Computed values

Formula, Symmetry, Case, Theory, net spin moment [μB per atom]
tetragonal MgSc2Rh, "P4mm, no. 99", external pressure of 6 GPa, r2SCAN, 0.26
tetragonal TaMnRu2, "P4/mmm, no. 123", -, r2SCAN, 0.99